CuSnBi [P63mc], at 1 GPa by r²SCAN → mean density of states in a window of roughly ±0.2 eV centred on E_F 0.384 states/eV per atom
Sn5Ge4Si [R3m, #160] by MACE-MPA-0 (machine-learned potential) → G_VRH 17.04 GPa, VRH Young's modulus 46.03 GPa, elastic stiffness constant C11 72.13 GPa, elastic stiffness constant C12 37.46 GPa, elastic stiffness constant C13 38.17 GPa, elastic stiffness constant C33 93.32 GPa
Zn2SSe [P-4m2, #115], (001)-plane biaxial strain: +1.6% by r²SCAN → min. optical phonon freq. at Γ (imag. as negative) 65.72 cm⁻¹, ⟨ε_∞⟩ 5.932, isotropically averaged refractive index n(λ → ∞) 2.436, birefringence Δn (n_e − n_o) -0.032
In2Zr3Lu [P-3m1, #164] by HSEsol → calculated VBM–CBM gap 0.00 eV
HgCu2GeTe2SSe [Cm, #8], +1.2% uniaxial deformation along [001] by GGA-PBEsol → atomic volume 24.5 A^3/atom
Al5Ru [P4/mmm, #123] by HSE → calculated VBM–CBM gap 0.00 eV
LiRbCl2 [P4/nmm, #129], +2.4% uniaxial deformation along [001] by DD-r²SCANH+SOC → calculated VBM–CBM gap 8.24 eV
hcp Au [P6_3/mmc, #194] by EAM (force field) → total energy with respect to the face-centered cubic phase 9.54 meV atom⁻¹
TiZr3P2S4 [Pm, #6] by r²SCAN+rVV10 → mean density of states in a window of roughly ±0.2 eV centred on E_F 0.426 states/eV per atom
Sc2InYN4 [R-3m] by HSE → calculated minimum direct band gap 2.683 eV
SrSeO4 [I4_1/a, #88], (001)-plane biaxial strain: -2.25%, cell clamped out of plane by GGA-PBEsol → min. optical phonon freq. at Γ (imag. as negative) 102.1 cm⁻¹, ⟨ε_∞⟩ 3.270, isotropically averaged refractive index n(λ → ∞) 1.808, birefringence Δn (n_e − n_o) -0.011
In2AgLiSe3Te [P1, #1] by GGA-PBEsol → electron band mass 0.10 mₑ
Al3InSb4 [I-42m, #121], (100)-plane biaxial strain: -2% by r²SCAN (remark: without LO-TO splitting) → ω_max(Γ) 333 cm⁻¹
SrBaK2Sb2 [P-4m2, #115] by r²SCAN → electron band mass 0.24 mₑ
ZnCaBaSb2 [Cmc2_1, #36] by r²SCAN (remark: without LO-TO splitting) → ω_max(Γ) 227 cm⁻¹
PdF4 [Fdd2, #43], (001)-plane biaxial strain: +1.6% by r²SCAN+D3(BJ)-ATM (remark: doubtful) → total (electronic + ionic) dielectric constant 5.1